First-principles data

triclinic Li4TiMo12S16 (space group P-1, No. 2) by r2SCAN → formation energy from the elements -1.00 eV/atom
monoclinic KNH2 (space group P21/m, No. 11) by r2SCAN → theoretical direct gap E_g^dir 2.73 eV
Zn3HfO5 (space group Pbcm) by r2SCAN → theoretical direct gap E_g^dir 2.09 eV
orthorhombic NiScAlS4 (space group Cmc21, No. 36) by r²SCAN+rVV10 → formation energy from the elements -1.36 eV/atom
tetragonal Sr2LaSi (space group P42/n, No. 86) by r2SCAN → highest magnetic moment on any atom 0.22 Bohr magnetons, saturation magnetic polarisation J_s 0.00 T, magnitude of the spin polarisation of the Fermi-level density of states 0.00 %, ferromagnetic stabilization energy relative to the lowest competing magnetic order -59 meV per magnetic atom
monoclinic Ag3VO4 (space group P21/m, No. 11) by HSE06 → theoretical band gap 2.38 eV
hexagonal TiCrAs(11-21) (space group P-62m, No. 189) by r2SCAN → specific surface energy 1.35 J m-2
orthorhombic MoMn4OsZn2C (space group Pmmm, No. 47) by revTPSS → formation energy from the elements 0.04 eV/atom
orthorhombic Ag2AlSn3Ge3 (space group Pmma, No. 51) by r2SCAN → V/N 24.8 Å³/atom
tetragonal W4CrSi3 (space group I4/mcm, No. 140) by r2SCAN → compression modulus 258 GPa
Ca2TaCrC2N2 (space group P63/mmc) by r2SCAN → V/N 11.9 Å³/atom
cubic Sc5Hf3Ni8(110) (space group Pm-3m, No. 221), no spin by PBEsol → specific surface energy 1.57 J m-2
orthorhombic HfCrSn2 (space group Pmmm, No. 47) by r2SCAN → V/N 20.9 Å³/atom
ZrMnGe (space group Pnma), (013) surface by r2SCAN → specific surface energy 1.89 J m-2
Na2CuSb (space group Cmcm) by HSEsol → theoretical direct gap E_g^dir 1.20 eV, theoretical band gap with SOC 0.97 eV, ρ 3.98 g/cm3, formation energy with respect to competing phases -12 meV per atom
orthorhombic Co4Pd4SnGe3 (space group Amm2, No. 38) by r2SCAN → ρ 9.62 g/cm3, formation energy with respect to competing phases 145 meV per atom, E_coh per atom 4.34 eV/atom, density of states at the Fermi energy 0.34 per eV per atom